Computed values

compound & symmetry & case & method & remark & result \\
\hline
Zr$_3$TiAu$_4$In$_8$ & I4/mmm, no. 139 & - & DFT (r2SCAN) & - & crystal density 10.39 g/cm^3; mean nearest-neighbour (NN) spacing 3.009 angstrom; unit-cell edge length a 8.775 angstrom; lattice parameter c 8.419 angstrom; average distance between Ti and its 12 nearest neighbours 3.032 angstrom; average distance between Zr and its 12 nearest neighbours 3.071 angstrom \\
EuLaI$_4$ & C2/c, no. 15 & point defect $\mathrm{Ti_{Eu}}$, 1 in every 4 substituted & hybrid DFT (HSE06) & doubtful: it includes the strain energy of another functional's geometry & substitution energy E$_{sub}$ 3.1 eV \\
NiAu2Zn2 & C2/m & - & DFT-PBEsol & - & atomic volume 14 A^3/atom \\
(100)-oriented CaScTiPt$_2$ surface & I$\bar{4}$m2, no. 119 & 6.6 Å thick film & hybrid DFT (HSE06) & - & mean density of states in a window of roughly ±0.2 eV centred on E$_F$ 0.703 states/eV per atom \\
RuCo$_3$Si$_8$ & Fmmm, no. 69 & - & HISS & - & mean density of states in a window of roughly ±0.4 eV centred on E$_F$ 0.303 states/eV per atom \\
CrRh$_6$Pd & P4/mmm, no. 123 & - & PET-OMat-S (machine-learned potential) & - & atomic volume 14 A^3/atom \\
ScCu$_2$Al$_3$ & P6/mmm, no. 191 & point defect $\mathrm{Vac_{Cu}}^{0}$, 36-atom supercell, referenced to the pure elements & OFR2 & doubtful: it includes the strain energy of another functional's geometry & formation enthalpy 0.7 eV \\
Nb$_6$Mn$_5$Ru & Immm, no. 71 & point defect $\mathrm{Vac_{Nb}}^{0}$ (next to 6 Mn, 6 Nb and 2 Ru), 24-atom simulation cell & hybrid DFT (HSE06) & - & mean density of states in a window of roughly ±0.4 eV centred on E$_F$ 0.310 states/eV per atom \\